Computed values

At the SOGGA level, Li3Fr2IBr4 (Cm) shows an energy relative to the composition-weighted average of Fr2Li3I5 and Fr2Li3Br5 in their C2/m forms of 1.699 meV/atom.